Calculations on cubic Cs<sub>2</sub>AgAsBr<sub>6</sub> (Fm-3m) with r2SCAN+rVV10 yield a magnetization M of 0.00 μB/atom.
With r2SCAN, we obtain for tetragonal ErNb<sub>4</sub>C<sub>5</sub> (I4/m) (remark: 4f moments left out) a magnetization M of 0.00 μB/atom.